First-principles data

* Ti3Se (space group P1, triclinic), Te-for-Se substitution, 1 in 8: optPBE-vdW (remark: doubtful: it includes the strain energy of another functional's geometry) substitution energy 1.27 eV
* VNb2TaO8 (space group P2/m), Sc substituting for Nb, 1 in 4: TM (remark: doubtful: it includes the strain energy of another functional's geometry) substitution energy -3.28 eV
* RuSrSi3 (space group I4mm, tetragonal), As-for-Si substitution (4-fold site), 1 in 27: HSE substitution energy -0.24 eV
* Y2ScIn3Se6 (space group C2/m), Gd substituting for Y, 1 in 6: HSE substitution energy 0.22 eV
* HfGe3Si2N8 (space group C2/m, monoclinic), P-for-N substitution (next to 1 Ge, 1 Hf and 2 Si), 1 in 16: MACE-MPA-0 (machine-learned potential) substitution energy 2.90 eV
* Ti2Ag (space group I4/mmm), Rh substituting for Ag, 1 in 9: MACE-MPA-0 (machine-learned potential) (remark: doubtful) substitution energy -0.90 eV
* Ga3RuMg2 (space group R-3m, rhombohedral), Al-for-Ga substitution, 1 in 12: HSE substitution energy -0.09 eV
* cuprous nitrate (space group R-3c, rhombohedral), P-for-N substitution, 1 in 8: r²SCAN (remark: doubtful) substitution energy -5.54 eV